reaction H2O* + O* → 2 OH* on Ru(0001) precovered with 9.8 CO per nm², periodic surface cell of 1.02 square nanometres by harmonic transition-state theory on optB88-vdW//rev-vdW-DF2 (remark: the same calculation in rev-vdW-DF2 missed its lab check on clean surfaces' barriers) -> common logarithm of the rate constant of the forward reaction in s⁻¹ per site, at 200 °C and unit coverages 6.5, common logarithm of the rate constant of the forward reaction in s⁻¹ per site, at 300 °C and unit coverages 7.6, common logarithm of the rate constant of the forward reaction in s⁻¹ per site, at 400 °C and unit coverages 8.4, log10 of the reverse rate coefficient in s⁻¹ per surface site at 300 °C, for unit coverages of the reacting species 7.9
CCHCH(C)O* → CCHCHC* + O* on Ir(211) by harmonic transition-state theory on rev-vdW-DF2 (remark: this method missed its lab check on barriers) -> base-10 logarithm of the forward reaction rate constant in s⁻¹ at 200 °C 9.0, base-10 logarithm of the forward reaction rate constant in s⁻¹ at 300 °C 9.8, base-10 logarithm of the forward reaction rate constant in s⁻¹ at 400 °C 10.4, log10 of the reverse rate coefficient in s⁻¹ per surface site at 300 °C, for unit coverages of the reacting species -0.2
the reaction CH3CH2C* → CH3CHC* + H* on Mo(110) by harmonic transition-state theory on RPBE//rev-vdW-DF2 -> base-10 logarithm of the forward reaction rate constant in s⁻¹ at 200 °C 7.7, base-10 logarithm of the forward reaction rate constant in s⁻¹ at 300 °C 8.5, base-10 logarithm of the forward reaction rate constant in s⁻¹ at 400 °C 9.1, log10 of the reverse rate coefficient in s⁻¹ per surface site at 300 °C, for unit coverages of the reacting species 7.9
CNH₂* → CNH* + H* on Co(0001) by harmonic transition-state theory on RPBE//rev-vdW-DF2 -> base-10 logarithm of the forward reaction rate constant in s⁻¹ at 200 °C -0.2, base-10 logarithm of the forward reaction rate constant in s⁻¹ at 300 °C 2.0, base-10 logarithm of the forward reaction rate constant in s⁻¹ at 400 °C 3.5, log10 of the reverse rate coefficient in s⁻¹ per surface site at 300 °C, for unit coverages of the reacting species 2.1
CHCHCHC* → C₂H₂* + CHC* on Al/Rh-terminated RhAl(110) by harmonic transition-state theory on RPBE//rev-vdW-DF2 (remark: a much lower path may exist) -> base-10 logarithm of the forward reaction rate constant in s⁻¹ at 200 °C -2.8, base-10 logarithm of the forward reaction rate constant in s⁻¹ at 300 °C 0.0, base-10 logarithm of the forward reaction rate constant in s⁻¹ at 400 °C 2.0, log10 of the reverse rate coefficient in s⁻¹ per surface site at 300 °C, for unit coverages of the reacting species -0.3
SiCl₂F₂(ads) → SiClF₂(ads) + Cl(ads) on Si-terminated RhSi(011) (MnP type, axes b < a < c) by harmonic transition-state theory on optB88-vdW//rev-vdW-DF2 (remark: the same calculation in rev-vdW-DF2 missed its lab check on barriers) -> base-10 logarithm of the forward reaction rate constant in s⁻¹ at 200 °C 3.9, base-10 logarithm of the forward reaction rate constant in s⁻¹ at 300 °C 5.4, base-10 logarithm of the forward reaction rate constant in s⁻¹ at 400 °C 6.4, log10 of the reverse rate coefficient in s⁻¹ per surface site at 300 °C, for unit coverages of the reacting species -5.4, log10 of the reactive sticking probability at 300 °C -6.8
the reaction Me-amd* + HI* → HMe-amd* + I* on Ni(111), HMe-amd: N,N'-dimethylacetamidine, Me-amd: N,N'-dimethylacetamidinate by harmonic transition-state theory on RPBE//rev-vdW-DF2 -> common logarithm of the rate constant of the forward reaction in s⁻¹ per site, at 200 °C and unit coverages 11.3, common logarithm of the rate constant of the forward reaction in s⁻¹ per site, at 300 °C and unit coverages 11.5, common logarithm of the rate constant of the forward reaction in s⁻¹ per site, at 400 °C and unit coverages 11.7, log10 of the reverse rate coefficient in s⁻¹ per surface site at 300 °C, for unit coverages of the reacting species 2.3
the reaction Al(Me-amd)(CH3)2* → Al(Me-amd)(CH3)* + CH3* on Rh(111), Me-amd: N,N'-dimethylacetamidinate by harmonic transition-state theory on rev-vdW-DF2 (remark: this method missed its lab check on barriers) -> base-10 logarithm of the forward reaction rate constant in s⁻¹ at 200 °C 10.5, base-10 logarithm of the forward reaction rate constant in s⁻¹ at 300 °C 10.9, base-10 logarithm of the forward reaction rate constant in s⁻¹ at 400 °C 11.2, log10 of the reverse rate coefficient in s⁻¹ per surface site at 300 °C, for unit coverages of the reacting species 6.5, log10 of the reactive sticking probability at 300 °C 0.0
reaction Ta(N(CH3)2)(NH3)* → Ta(N(CH3)2)(NH2)* + H* on N-terminated ε-TaN(10-11) by harmonic transition-state theory on rev-vdW-DF2 (remark: this method missed its lab check on barriers) -> base-10 logarithm of the forward reaction rate constant in s⁻¹ at 200 °C 6.3, base-10 logarithm of the forward reaction rate constant in s⁻¹ at 300 °C 7.4, base-10 logarithm of the forward reaction rate constant in s⁻¹ at 400 °C 8.1, log10 of the reverse rate coefficient in s⁻¹ per surface site at 300 °C, for unit coverages of the reacting species -5.1
TiBr₄* → TiBr₃* + Br* on Si-terminated C54-TiSi₂(111) with 10.3 Cl/nm² preadsorbed, periodic surface cell of 1.36 square nanometres by harmonic transition-state theory on rev-vdW-DF2 (remark: this method missed its lab check on clean surfaces' barriers; the surface itself rearranges; the layer rearranges into a lower form than its reference; it may split as it lands; the layer has a lower arrangement that the search missed; the saddle has no imaginary mode on a rigid slab; counts from the reactant's rearranged layer; the top may be too high, as its layer is in a higher form than the reactant's; may include a further rebuilding of the surface; may be too fast, as any rise to the separated fragments isn't counted) -> base-10 logarithm of the forward reaction rate constant in s⁻¹ at 200 °C 1.3, base-10 logarithm of the forward reaction rate constant in s⁻¹ at 300 °C 3.1, base-10 logarithm of the forward reaction rate constant in s⁻¹ at 400 °C 4.4
reaction SiF* + H* → HF* + Si* on Ru/Si-terminated CsCl-type RuSi(110) by harmonic transition-state theory on RPBE//rev-vdW-DF2 -> common logarithm of the rate constant of the forward reaction in s⁻¹ per site, at 200 °C and unit coverages -9.0, common logarithm of the rate constant of the forward reaction in s⁻¹ per site, at 300 °C and unit coverages -5.2, common logarithm of the rate constant of the forward reaction in s⁻¹ per site, at 400 °C and unit coverages -2.6, log10 of the reverse rate coefficient in s⁻¹ per surface site at 300 °C, for unit coverages of the reacting species 7.9
conversion of IrF₆* + SiCl₃* into IrF₅* + SiCl₃F* on the Si-terminated IrSi(011) slab (bulk cell with b < a < c) by harmonic transition-state theory on RPBE//rev-vdW-DF2 (remark: only an estimate, as no saddle converged; further bonds break past the saddle) -> common logarithm of the rate constant of the forward reaction in s⁻¹ per site, at 200 °C and unit coverages 5.6, common logarithm of the rate constant of the forward reaction in s⁻¹ per site, at 300 °C and unit coverages 6.7, common logarithm of the rate constant of the forward reaction in s⁻¹ per site, at 400 °C and unit coverages 7.5, log10 of the reverse rate coefficient in s⁻¹ per surface site at 300 °C, for unit coverages of the reacting species -3.4